We ran ωB97X-D3(BJ) on the first-order saddle point on the gas-phase protolysis pathway from CrO2Cl2 + HCOOH to CrO2(HCOO)Cl + HCl (singlet pathway) and found that its imaginary frequency magnitude is 249 1/cm and its Hirshfeld fragment charge (first reactant) is 0.01 e.